Relaxed structures from a DFT study of an ordered monolayer of the phosphonic acid C6H7O3P (R-PO(OH)2 → RPO3H* + ½ H2, R = phenyl) on bare RuAl(110)

They can include metastable forms, forms that only their symmetry keeps from distorting, and reference structures, such as a clean host or a free molecule. Many lattices were held, and may come from another functional. Learned potentials proposed many of the starting structures, and made any amorphous part.

A slab (16 Al, 12 C, 12 H, 6 O, 2 P and 16 Ru atoms), relaxed in rev-vdW-DF2 with the first 16 atoms held:
64
Lattice="-8.9303 4.2098 0 -2.9768 -4.2098 0 0 0 36" pbc="T T F"
Ru -5.954 -2.105 1
Ru -2.977 -2.105 1
Al -10.419 0 1
Al -7.442 0 1
Al -4.465 0 1
Al -1.488 0 1
Ru -8.93 2.105 1
Ru -5.954 2.105 1
Al -4.465 -2.105 3.105
Al -1.488 -2.105 3.105
Ru -8.93 0 3.105
Ru -5.954 0 3.105
Ru -2.977 0 3.105
Ru 0 0 3.105
Al -7.442 2.105 3.105
Al -4.465 2.105 3.105
Al -1.468 0.034 5.114
Ru -5.938 -2.097 5.209
Al -10.387 0.004 5.22
Al -7.453 0.005 5.243
Al -4.508 0.017 5.174
Ru -8.959 2.114 5.235
Ru -5.961 2.107 5.2
Ru -2.958 -2.071 5.327
Ru -2.942 -0.085 7.152
Ru -0.079 -0.071 7.201
Al -7.459 2.113 7.29
Al -4.436 2.067 7.256
Ru -8.89 -0.056 7.415
Ru -5.938 0.015 7.37
Al -4.552 -2.134 7.469
Al -10.385 1.978 7.643
O -4.281 -2.654 9.263
O -1.856 -1.844 9.455
O -5.99 0.042 9.565
O -8.582 -0.237 9.654
H -6.735 2.593 10.141
P -3.202 -2.023 10.173
H -4.645 -0.357 10.26
P -7.324 0.397 10.255
O -7.51 1.98 10.306
O -3.758 -0.635 10.695
H -4.23 1.956 11.369
C -2.962 -3.037 11.626
H -2.081 0.647 11.736
H -9.76 1.5 11.729
C -7.161 -0.162 11.953
C -4.081 -3.64 12.217
C -7.11 -1.544 12.197
C -10.625 1.031 12.204
H -7.057 1.814 12.824
C -7.013 0.74 13.014
C -0.959 -0.155 13.398
C -10.487 0.303 13.388
C -6.921 -2.016 13.495
H -3.91 1.117 13.677
H -9.5 0.193 13.843
H -1.829 -0.636 13.852
C -8.629 3.929 13.988
C -6.821 0.261 14.312
C -6.775 -1.114 14.553
H -8.516 3.36 14.915
H -6.702 0.968 15.137
H -6.621 -1.487 15.569

A slab (16 Al, 12 C, 12 H, 6 O, 2 P and 16 Ru atoms), relaxed in rev-vdW-DF2 with the first 16 atoms held:
64
Lattice="-8.9303 4.2098 0 -2.9768 -4.2098 0 0 0 36" pbc="T T F"
Ru -5.954 -2.105 1
Ru -2.977 -2.105 1
Al -10.419 0 1
Al -7.442 0 1
Al -4.465 0 1
Al -1.488 0 1
Ru -8.93 2.105 1
Ru -5.954 2.105 1
Al -4.465 -2.105 3.105
Al -1.488 -2.105 3.105
Ru -8.93 0 3.105
Ru -5.954 0 3.105
Ru -2.977 0 3.105
Ru 0 0 3.105
Al -7.442 2.105 3.105
Al -4.465 2.105 3.105
Al -10.388 0.043 5.113
Ru -5.962 -2.101 5.199
Ru -2.961 -2.097 5.21
Al -7.413 0.004 5.224
Al -4.477 0.005 5.243
Al -1.536 0.022 5.171
Ru -5.984 2.113 5.235
Ru -8.909 2.15 5.33
Ru -8.896 4.11 7.143
Ru -9.011 -0.077 7.206
Al -4.436 -2.15 7.256
Al -4.484 2.109 7.289
Ru -5.912 -0.062 7.417
Ru -2.96 0.011 7.371
Al -1.581 -2.144 7.466
Al -7.403 1.97 7.655
O -10.233 1.532 9.254
O -7.809 2.345 9.468
O -5.61 -0.239 9.648
O -3.015 0.034 9.566
H -6.737 -1.626 10.148
P -9.161 2.16 10.176
H -1.678 -0.382 10.262
P -4.351 0.387 10.257
O -4.532 1.97 10.324
O -0.794 -0.665 10.701
H -4.254 -2.275 11.329
C -8.931 1.136 11.622
H -11.03 0.623 11.719
H -6.797 1.447 11.738
C -4.198 -0.193 11.947
C -4.159 -1.58 12.17
C -10.057 0.534 12.203
C -7.667 0.979 12.204
H -4.086 1.769 12.847
C -4.052 0.692 13.023
C -9.921 -0.204 13.377
C -7.538 0.237 13.38
C -3.98 -2.073 13.461
H -3.955 -3.152 13.627
H -6.554 0.114 13.837
H -7.819 3.524 13.821
C -8.663 -0.346 13.969
C -3.87 0.191 14.314
C -3.835 -1.188 14.534
H -8.558 -0.926 14.89
H -3.751 0.885 15.151
H -3.688 -1.577 15.545

A slab (16 Al, 12 C, 12 H, 6 O, 2 P and 16 Ru atoms), relaxed in rev-vdW-DF2 with the first 16 atoms held:
64
Lattice="5.9535 0 0 0 8.4196 0 0 0 36" pbc="T T F"
Al 1.488 0 1
Al 4.465 0 1
Ru 0 2.105 1
Ru 2.977 2.105 1
Al 1.488 4.21 1
Al 4.465 4.21 1
Ru 0 6.315 1
Ru 2.977 6.315 1
Ru 0 0 3.105
Ru 2.977 0 3.105
Al 1.488 2.105 3.105
Al 4.465 2.105 3.105
Ru 0 4.21 3.105
Ru 2.977 4.21 3.105
Al 1.488 6.315 3.105
Al 4.465 6.315 3.105
Al 4.464 8.416 5.149
Ru 0.032 2.107 5.213
Ru 2.94 2.115 5.208
Al 1.474 4.218 5.23
Al 4.473 4.202 5.196
Ru 0.002 6.299 5.25
Al 1.497 8.402 5.151
Ru 2.977 6.297 5.279
Ru 2.985 0.048 7.202
Ru 0.023 0.06 7.188
Al 4.441 2.098 7.218
Ru 2.991 4.18 7.296
Ru 5.912 4.166 7.343
Al 4.515 6.345 7.408
Al 1.442 6.294 7.462
Al 1.529 2.118 7.601
O 4.237 6.734 9.257
O 1.669 6.46 9.37
O 1.362 1.907 9.488
H 4.696 0.967 9.573
O 5.619 3.816 9.674
O 3.174 4.467 9.703
H 4.18 4.154 9.77
P 3.032 6.052 9.936
P 0.189 2.495 10.274
O 4.947 1.433 10.422
H 5.105 7.287 11.508
C 3.128 6.422 11.681
H 2.575 1.748 11.754
C 0.649 2.707 11.991
H 1.154 5.648 12.134
C 4.283 7.042 12.184
C 1.878 2.218 12.454
H 4.747 3.708 12.516
C 2.054 6.123 12.533
C 5.704 3.32 12.879
C 4.356 7.366 13.54
C 2.2 2.337 13.809
C 2.142 6.441 13.887
H 5.248 7.868 13.926
H 3.156 1.95 14.17
C 0.079 3.433 14.229
C 3.289 7.064 14.39
H 1.309 6.202 14.552
C 1.302 2.939 14.694
H 5.332 3.913 14.918
H 3.346 7.323 15.45
H 1.559 3.029 15.752

A slab (16 Al, 12 C, 12 H, 6 O, 2 P and 16 Ru atoms), relaxed in rev-vdW-DF2 with the first 16 atoms held:
64
Lattice="-8.9303 4.2098 0 -2.9768 -4.2098 0 0 0 36" pbc="T T F"
Ru -5.954 -2.105 1
Ru -2.977 -2.105 1
Al -10.419 0 1
Al -7.442 0 1
Al -4.465 0 1
Al -1.488 0 1
Ru -8.93 2.105 1
Ru -5.954 2.105 1
Al -4.465 -2.105 3.105
Al -1.488 -2.105 3.105
Ru -8.93 0 3.105
Ru -5.954 0 3.105
Ru -2.977 0 3.105
Ru 0 0 3.105
Al -7.442 2.105 3.105
Al -4.465 2.105 3.105
Al -10.457 -0.007 5.142
Ru -5.974 -2.105 5.221
Ru -2.964 -2.106 5.208
Al -7.396 0.024 5.173
Al -4.446 -0.006 5.187
Al -1.513 0.004 5.187
Ru -8.942 2.095 5.285
Ru -5.93 2.131 5.28
Ru -8.971 -0.041 7.152
Ru -8.966 4.151 7.234
Al -4.465 -2.137 7.253
Ru -5.873 0.048 7.262
Ru -2.988 -0.025 7.338
Al -1.577 -2.174 7.483
Al -7.366 -1.994 7.535
Al -7.429 2.059 7.535
O -10.147 1.595 9.334
O -7.341 -1.973 9.463
O -7.607 2.067 9.532
O -3.063 -0.022 9.616
O -5.594 0.058 9.818
H -1.385 -0.125 9.903
H -6.39 0.659 9.885
O -0.389 -0.31 9.975
P -4.213 0.861 10.1
P -9.025 2.324 10.074
H -2.176 -3.027 11.724
C -9.057 1.866 11.805
H -7.259 -1.024 11.879
C -4.068 1.034 11.879
H -3.808 -1.097 12.175
H -6.996 2.436 12.16
C -10.241 1.365 12.368
C -7.106 -1.916 12.492
C -7.919 2.055 12.605
C -3.855 -0.116 12.657
C -10.287 1.078 13.733
C -6.951 -1.811 13.876
C -3.701 -0.004 14.037
C -7.974 1.763 13.967
H -11.205 0.677 14.171
H -6.988 -0.828 14.347
C -9.159 1.283 14.533
H -3.531 -0.901 14.638
C -3.759 1.253 14.647
H -7.084 1.914 14.585
H -9.201 1.056 15.601
H -3.631 1.341 15.729

A slab (16 Al, 12 C, 12 H, 6 O, 2 P and 16 Ru atoms), relaxed in rev-vdW-DF2 with the first 16 atoms held:
64
Lattice="-5.9535 4.2098 0 -5.9535 -4.2098 0 0 0 36" pbc="T T F"
Ru -5.954 -2.105 1
Ru -2.977 -2.105 1
Al -10.419 0 1
Al -7.442 0 1
Al -4.465 0 1
Al -1.488 0 1
Ru -5.954 2.105 1
Ru -2.977 2.105 1
Al -7.442 -2.105 3.105
Al -4.465 -2.105 3.105
Ru -8.93 0 3.105
Ru -5.954 0 3.105
Ru -2.977 0 3.105
Ru 0 0 3.105
Al -7.442 2.105 3.105
Al -4.465 2.105 3.105
Ru -8.917 -2.086 5.24
Ru -5.967 -2.116 5.233
Al -10.446 -0.002 5.226
Al -7.42 -0.001 5.221
Al -4.452 0 5.209
Ru -8.929 2.098 5.189
Ru -5.956 2.105 5.196
Al -1.495 -0.002 5.271
Al -4.465 -2.148 7.188
Al -7.439 2.134 7.219
Al -4.461 2.135 7.199
Al -7.44 -2.161 7.324
Ru -8.91 0.06 7.323
Ru -5.937 0.011 7.4
Ru -3.03 -0.022 7.463
Ru -5.929 4.15 7.471
O -7.555 -2.053 9.121
C -5.027 -1.289 9.248
C -5.482 1.092 9.346
C -4.03 1.289 9.325
H -5.394 -2.304 9.423
C -3.586 -1.09 9.4
C -5.947 -0.222 9.52
O -8.673 0.195 9.525
C -3.133 0.221 9.627
H -3.721 2.308 9.554
H -2.989 -1.936 9.742
H -6.09 1.942 9.651
O -5.927 4.017 9.716
P -7.551 -0.775 9.991
H -2.174 0.399 10.087
H -9.639 0.529 10.773
P -11.695 -0.001 11.226
O -7.663 -1.123 11.455
O -10.316 0.725 11.503
H -7.13 -2.388 11.729
O -6.845 -3.396 11.945
C -5.778 2.669 12.141
H -3.624 2.423 12.164
H -7.942 2.678 12.348
C -4.587 2.003 12.461
C -7.011 2.152 12.577
C -4.632 0.814 13.193
C -7.043 0.978 13.324
H -3.699 0.299 13.437
C -5.856 0.305 13.627
H -8.003 0.574 13.651
H -5.891 -0.626 14.197

A slab (20 Al, 12 C, 12 H, 6 O, 2 P and 20 Ru atoms), relaxed in rev-vdW-DF2 with the first 20 atoms held:
72
Lattice="-8.9303 8.4196 0 -2.9768 -4.2098 0 0 0 36" pbc="T T F"
Ru -2.977 -2.105 1
Al -4.465 0 1
Al -1.488 0 1
Ru -8.93 2.105 1
Ru -5.954 2.105 1
Ru -2.977 2.105 1
Al -10.419 4.21 1
Al -7.442 4.21 1
Al -4.465 4.21 1
Ru -8.93 6.315 1
Al -4.465 -2.105 3.105
Al -1.488 -2.105 3.105
Ru -5.954 0 3.105
Ru -2.977 0 3.105
Ru 0 0 3.105
Al -7.442 2.105 3.105
Al -4.465 2.105 3.105
Ru -8.93 4.21 3.105
Ru -5.954 4.21 3.105
Al -7.442 6.315 3.105
Ru -2.972 -2.115 5.223
Al -7.446 0.009 5.238
Al -4.479 -0.001 5.207
Al -1.515 -0.009 5.21
Ru -8.947 2.112 5.241
Ru -5.956 2.103 5.204
Ru -2.978 2.107 5.185
Al -10.425 4.214 5.154
Al -7.403 4.203 5.206
Ru -8.913 6.31 5.287
Al -4.427 2.169 7.232
Ru -8.957 4.186 7.202
Al -4.508 -2.154 7.267
Al -7.442 2.095 7.293
Ru -11.875 4.235 7.251
Al -1.496 -2.016 7.406
Ru -5.921 0.03 7.391
Ru -3.072 -0.013 7.369
Ru -5.946 4.167 7.405
Al -7.405 6.28 7.548
O -10.051 5.979 9.158
C -4.089 0.616 9.373
H -3.821 1.669 9.481
O -7.363 6.33 9.464
C -3.064 -0.367 9.592
O -11.812 4.226 9.615
O -5.86 4.276 9.603
H -2.025 -0.056 9.712
C -5.468 0.302 9.689
H -6.18 1.13 9.774
H -8.317 7.566 9.776
P -2.14 -2.882 10.236
C -3.433 -1.633 10.173
P -6.926 5.092 10.323
C -5.74 -0.887 10.382
C -4.731 -1.841 10.629
O -8.166 4.165 10.613
H -3.772 3.173 10.777
H -8.985 4.566 11.073
H -2.004 1.453 11.168
O -10.421 5.216 11.549
H -7.26 0.983 11.578
C -6.349 5.732 11.894
C -7.972 1.466 12.245
H -8.329 6.409 12.49
C -7.266 6.366 12.746
C -7.531 2.051 13.431
H -6.471 2.015 13.694
C -9.795 2.747 13.927
C -8.441 2.701 14.268
H -10.508 3.261 14.575
H -8.093 3.177 15.187

A slab (20 Al, 12 C, 12 H, 6 O, 2 P and 20 Ru atoms), relaxed in rev-vdW-DF2 with the first 20 atoms held:
72
Lattice="2.9768 8.4196 0 -5.9535 4.2098 0 0 0 36" pbc="T T F"
Ru -2.977 2.105 1
Ru 0 2.105 1
Al -4.465 4.21 1
Al -1.488 4.21 1
Al 1.488 4.21 1
Ru -2.977 6.315 1
Ru 0 6.315 1
Al -1.488 8.42 1
Al 1.488 8.42 1
Ru -2.977 10.524 1
Ru 0 0 3.105
Al -1.488 2.105 3.105
Ru -2.977 4.21 3.105
Ru 0 4.21 3.105
Al -4.465 6.315 3.105
Al -1.488 6.315 3.105
Al 1.488 6.315 3.105
Ru -2.977 8.42 3.105
Ru 0 8.42 3.105
Al -1.488 10.524 3.105
Al 1.49 8.427 5.148
Ru -2.97 2.117 5.239
Ru -0.015 2.098 5.23
Al -4.446 4.222 5.21
Al -1.49 4.214 5.245
Al 1.475 4.202 5.217
Ru -2.973 6.317 5.2
Ru 0.009 6.314 5.2
Al -1.496 8.432 5.159
Ru -2.98 10.532 5.264
Ru -0.002 8.361 7.18
Ru 2.908 8.439 7.238
Al -4.492 6.33 7.305
Al -1.461 6.274 7.294
Ru -2.914 8.338 7.273
Al -1.526 2.129 7.398
Ru 0.014 4.226 7.367
Ru -3.008 4.288 7.387
Al 1.49 6.238 7.387
Al -1.441 10.534 7.367
O 2.019 7.159 9.056
O -1.752 10.061 9.234
O -1.572 1.996 9.319
O -2.851 4.235 9.735
O -0.272 4.035 9.84
P -2.802 10.882 9.999
P -1.702 3.293 10.104
H -4.229 3.979 10.318
H -0.125 4.885 10.31
O -5.127 3.681 10.746
H -2.288 8.187 11
C -3.582 9.897 11.271
H -0.599 1.092 11.589
C -3.126 8.606 11.566
H 0.906 7.227 11.713
C -1.792 2.882 11.846
C 1.268 6.223 11.959
C -1.157 1.713 12.294
H -3.022 4.577 12.389
C -3.765 7.861 12.56
C -2.508 3.682 12.747
H -3.422 6.848 12.782
C 0.643 5.473 12.956
C 1.105 4.189 13.258
H -0.213 5.888 13.494
C -1.244 1.351 13.638
H 0.603 3.599 14.028
H 2.22 8.854 13.982
C -2.584 3.318 14.092
C -1.953 2.153 14.538
H -3.148 3.939 14.792
H -2.022 1.864 15.589

A slab (20 Al, 12 C, 12 H, 6 O, 2 P and 20 Ru atoms), relaxed in rev-vdW-DF2 with the first 20 atoms held:
72
Lattice="2.9768 8.4196 0 -5.9535 4.2098 0 0 0 36" pbc="T T F"
Ru -2.977 2.105 1
Ru 0 2.105 1
Al -4.465 4.21 1
Al -1.488 4.21 1
Al 1.488 4.21 1
Ru -2.977 6.315 1
Ru 0 6.315 1
Al -1.488 8.42 1
Al 1.488 8.42 1
Ru -2.977 10.524 1
Ru 0 0 3.105
Al -1.488 2.105 3.105
Ru -2.977 4.21 3.105
Ru 0 4.21 3.105
Al -4.465 6.315 3.105
Al -1.488 6.315 3.105
Al 1.488 6.315 3.105
Ru -2.977 8.42 3.105
Ru 0 8.42 3.105
Al -1.488 10.524 3.105
Al -1.491 8.42 5.147
Ru -2.998 2.128 5.201
Ru 0.003 2.118 5.202
Al -4.482 4.224 5.247
Al -1.48 4.212 5.242
Al 1.482 4.198 5.223
Ru -2.974 6.302 5.204
Ru 0.025 6.311 5.213
Al 1.504 8.432 5.171
Ru -2.983 10.519 5.289
Al -1.529 2.133 7.228
Ru -0.023 8.384 7.199
Al -4.491 6.301 7.315
Al -1.445 6.26 7.267
Ru -2.89 8.322 7.263
Ru 2.862 8.486 7.326
Ru 0.001 4.174 7.415
Ru -2.979 4.25 7.391
Al 1.496 6.241 7.444
Al -1.45 10.579 7.367
O 2.055 7.024 9.137
O -1.671 10.049 9.174
O -0.281 4.504 9.515
O -2.856 4.277 9.615
H -3.584 8.063 9.951
H -1.28 1.894 10.11
P -2.706 10.793 10.052
H -4.156 3.939 10.299
P -1.492 4.077 10.328
O -5.05 3.628 10.743
O -1.389 2.554 10.834
H -0.445 6.664 10.916
C -3.678 8.407 10.99
C -3.294 9.712 11.339
H -4.508 6.542 11.68
C -0.895 6.283 11.838
C -1.475 5.005 11.856
C -4.202 7.554 11.957
C -3.421 10.152 12.665
H -3.115 11.166 12.932
H -2.493 3.511 13.048
C -2.043 4.506 13.038
C -0.876 7.052 13.001
H -0.429 8.049 12.981
C -4.348 8.001 13.272
C -3.951 9.292 13.627
H -4.773 7.334 14.027
C -2.011 5.279 14.198
C -1.428 6.55 14.18
H 1.887 5.427 14.657
H -2.445 4.889 15.122
H -1.412 7.154 15.09

A slab (20 Al, 12 C, 12 H, 6 O, 2 P and 20 Ru atoms), relaxed in rev-vdW-DF2 with the first 20 atoms held:
72
Lattice="2.9768 8.4196 0 -5.9535 4.2098 0 0 0 36" pbc="T T F"
Ru -2.977 2.105 1
Ru 0 2.105 1
Al -4.465 4.21 1
Al -1.488 4.21 1
Al 1.488 4.21 1
Ru -2.977 6.315 1
Ru 0 6.315 1
Al -1.488 8.42 1
Al 1.488 8.42 1
Ru -2.977 10.524 1
Ru 0 0 3.105
Al -1.488 2.105 3.105
Ru -2.977 4.21 3.105
Ru 0 4.21 3.105
Al -4.465 6.315 3.105
Al -1.488 6.315 3.105
Al 1.488 6.315 3.105
Ru -2.977 8.42 3.105
Ru 0 8.42 3.105
Al -1.488 10.524 3.105
Al -4.445 4.201 5.178
Al -1.491 4.2 5.164
Al 1.487 4.213 5.18
Ru -2.994 6.326 5.197
Ru 0.001 6.315 5.177
Al -1.479 8.419 5.215
Al 1.459 8.41 5.188
Ru 0.001 2.088 5.279
Ru -2.946 10.528 5.253
Ru 0 10.508 5.269
Al -1.507 6.317 7.232
Ru 2.958 8.369 7.215
Ru -2.926 4.16 7.253
Ru -0.032 4.226 7.256
Al 1.442 6.315 7.298
Ru -3.003 8.474 7.285
Al -4.382 6.315 7.402
Ru -0.036 8.379 7.36
Al -1.471 2.067 7.483
Al -1.469 10.566 7.585
O -0.666 1.219 9.092
O -4.197 6.115 9.381
O -0.299 8.219 9.59
O -2.916 8.41 9.615
O -1.567 10.481 9.604
H 0.201 4.208 9.675
H -3.199 7.464 9.806
P 0.476 1.432 10.114
P -1.482 9.016 10.095
H -2.001 11.924 10.449
C -0.102 4.012 10.721
O -5.239 4.339 10.96
H -0.598 6.073 11.078
C -0.022 2.713 11.253
C -0.552 5.069 11.508
C -1.531 8.95 11.885
H 0.556 8.414 12.041
H -3.638 9.453 12.025
C -0.388 2.481 12.585
C -0.363 8.629 12.593
C -2.724 9.213 12.577
C -0.924 4.832 12.836
H -0.317 1.473 13
C -0.839 3.544 13.371
H -1.282 5.66 13.454
C -0.392 8.575 13.987
C -2.745 9.151 13.97
H -1.132 3.362 14.407
H 0.517 8.322 14.539
H -3.679 9.343 14.504
C -1.58 8.835 14.674
H -1.6 8.786 15.765

A slab (20 Al, 12 C, 12 H, 6 O, 2 P and 20 Ru atoms), relaxed in rev-vdW-DF2 with the first 20 atoms held:
72
Lattice="-8.9303 8.4196 0 -2.9768 -4.2098 0 0 0 36" pbc="T T F"
Ru -2.977 -2.105 1
Al -4.465 0 1
Al -1.488 0 1
Ru -8.93 2.105 1
Ru -5.954 2.105 1
Ru -2.977 2.105 1
Al -10.419 4.21 1
Al -7.442 4.21 1
Al -4.465 4.21 1
Ru -8.93 6.315 1
Al -4.465 -2.105 3.105
Al -1.488 -2.105 3.105
Ru -5.954 0 3.105
Ru -2.977 0 3.105
Ru 0 0 3.105
Al -7.442 2.105 3.105
Al -4.465 2.105 3.105
Ru -8.93 4.21 3.105
Ru -5.954 4.21 3.105
Al -7.442 6.315 3.105
Ru -2.977 -2.113 5.225
Al -7.424 0.006 5.229
Al -4.497 0 5.221
Al -1.498 -0.004 5.211
Ru -8.901 2.103 5.226
Ru -5.961 2.125 5.221
Ru -2.975 2.094 5.189
Al -10.401 4.206 5.213
Al -7.448 4.216 5.246
Ru -8.957 6.317 5.209
Al -4.423 2.144 7.231
Al -7.467 6.273 7.174
Al -4.501 -2.139 7.266
Ru -11.881 4.227 7.3
Al -1.45 -2.039 7.364
Ru -5.93 0.032 7.422
Ru -3.029 -0.032 7.359
Al -7.412 2.136 7.385
Ru -8.962 4.194 7.386
Ru -5.904 4.217 7.363
O -8.275 2.756 9.063
O -9.931 5.881 9.158
C -3.921 0.686 9.338
H -3.609 1.721 9.444
C -2.936 -0.337 9.546
C -5.324 0.447 9.627
O -11.728 4.146 9.611
O -5.779 4.492 9.592
H -1.89 -0.079 9.718
H -5.953 1.321 9.828
H -7.938 7.093 10.003
P -2.19 -2.938 10.068
C -3.378 -1.608 10.065
P -8.891 1.717 10.063
C -5.664 -0.774 10.235
O -7.407 6.304 10.399
C -4.694 -1.773 10.48
H -3.71 3.308 10.595
H -2.019 1.514 10.976
H -8.056 4.131 11.387
C -8.066 1.975 11.641
O -10.626 5.36 11.583
H -9.982 4.639 11.759
C -7.883 3.298 12.079
H -4.907 4.096 12.152
C -7.729 0.913 12.485
C -7.42 3.549 13.369
H -7.293 4.579 13.708
C -7.229 1.169 13.765
C -7.092 2.483 14.214
H -6.963 0.335 14.418
H -6.723 2.681 15.223

A slab (20 Al, 12 C, 12 H, 6 O, 2 P and 20 Ru atoms), relaxed in rev-vdW-DF2 with the first 20 atoms held:
72
Lattice="2.9768 8.4196 0 -5.9535 4.2098 0 0 0 36" pbc="T T F"
Ru -2.977 2.105 1
Ru 0 2.105 1
Al -4.465 4.21 1
Al -1.488 4.21 1
Al 1.488 4.21 1
Ru -2.977 6.315 1
Ru 0 6.315 1
Al -1.488 8.42 1
Al 1.488 8.42 1
Ru -2.977 10.524 1
Ru 0 0 3.105
Al -1.488 2.105 3.105
Ru -2.977 4.21 3.105
Ru 0 4.21 3.105
Al -4.465 6.315 3.105
Al -1.488 6.315 3.105
Al 1.488 6.315 3.105
Ru -2.977 8.42 3.105
Ru 0 8.42 3.105
Al -1.488 10.524 3.105
Ru -0.029 6.312 5.139
Ru -2.949 2.116 5.229
Al -4.454 4.227 5.215
Al -1.486 4.214 5.211
Al 1.473 4.193 5.23
Ru -3.009 6.339 5.212
Al -1.457 8.426 5.191
Al 1.485 8.435 5.242
Ru -2.952 10.525 5.164
Ru -0.018 2.094 5.374
Al 1.441 6.311 7.045
Al -1.543 6.336 7.213
Al -1.45 10.516 7.24
Ru -2.932 4.21 7.306
Ru 0.011 4.311 7.373
Ru 0.003 8.322 7.373
Ru -2.934 8.486 7.375
Ru -2.961 12.508 7.433
Al -4.449 6.278 7.454
Al -1.518 2.052 7.563
C 0.998 5.491 9.075
C 0.984 6.99 9.131
O -4.739 6.529 9.271
C -3.687 8.992 9.344
C -2.443 9.707 9.255
C -2.469 11.214 9.258
O -1.668 2.147 9.433
C 2.234 7.689 9.387
H 0.068 5.051 9.506
H 0.036 7.405 9.533
O -2.719 4.397 9.609
H -4.609 3.264 9.771
H -1.591 9.272 9.787
H -2.52 5.425 9.945
H 2.204 8.631 9.94
P -3.759 7.377 10.149
O -2.371 6.752 10.252
P -1.968 3.26 10.464
O -0.819 3.892 11.199
H 0.432 8.955 11.36
H 0.554 3.524 11.525
C -3.169 2.593 11.623
O -4.379 7.515 11.579
C -0.265 9.632 11.86
H -4.007 4.539 12.11
C -4.058 3.459 12.282
C -1.245 9.115 12.709
H -1.321 8.035 12.855
C -2.059 11.356 13.128
C -2.151 9.975 13.33
H -2.762 12.031 13.621
H -2.937 9.566 13.967
